{"compound": "one Fe atom on a free-standing 1H-WS2 sheet missing one complete WS_6 trigonal prism", "system": "at its landing site", "method": "r2SCAN+rVV10", "remark": "this method missed its lab check", "distance from the sheet's mid-plane [Å]": 0.00}